Q: What does PET-OMat-S (machine-learned potential) give for InB6N4As3 (space group Imm2) (remark: without LO-TO splitting)?
A: The highest zone-center phonon frequency is 876 cm-1.

Q: What does MACE-MPA-0 (machine-learned potential) give for Mn4FePtPd4 (space group P4mm, no. 99) (same cell size and shape as Mn4FePtNi4)?
A: The bulk modulus is 174 GPa.

Task: estimate the SevenNet-0+D3(BJ) (machine-learned potential) result for C10H7I2NO3S (space group P-1, no. 2) (remark: doubtful: it relaxed to a cell whose proportions differ from the given one's by over 8%).
Answer: formation energy -0.3 eV/atom

Q: What does PET-OMat-S (machine-learned potential) give for MgCoSn (space group P4/nmm, no. 129)?
A: The bulk modulus is 73 GPa.

Q: What does r2SCAN+SOC give for Zr6SnBi2 (space group P-62m)?
A: The density of states within about 0.2 eV of the Fermi level is 0.380 states/eV per atom.

Q: What does PBEsol+DMFT give for RbCrS2O8 (space group P-3, no. 147)?
A: The largest lasting moment of a d shell in the paramagnet is 2.939 μB and the largest instantaneous moment of a d shell is 3.074 μB.

Task: estimate the HSE06 hybrid DFT result for Pt2Zn4AlSi (space group P-6m2, no. 187).
Answer: calculated band gap 0.0 eV

Q: What does SCAN+rVV10 give for MgTi3Ru4 (space group R-3m, no. 166) (+2% (0001) biaxial strain)?
A: The density of states within about 0.2 eV of the Fermi level is 0.623 states/eV per atom.

Task: estimate the HLE17 result for Sr3SnTe4 (space group Pmm2, no. 25) (uniaxial [001] strain of +2%).
Answer: calculated band gap 1.4 eV

Task: estimate the BEEF-vdW result for UPO (space group P4/nmm, no. 129).
Answer: net magnetic moment 0.8 μB/atom

Q: What does MACE-MPA-0 (machine-learned potential) give for Co7Sn (space group Fm-3m, no. 225)?
A: The longitudinal speed of sound in a polycrystal is 5.506 km/s, the transverse speed of sound in a polycrystal is 2.889 km/s and the elastic Debye temperature is 419.7 K.

Task: estimate the optB88-vdW result for Lu6CN2 (space group C2/m, no. 12) (remark: doubtful: it includes the strain energy of another functional's geometry).
Answer: formation energy -1.0 eV/atom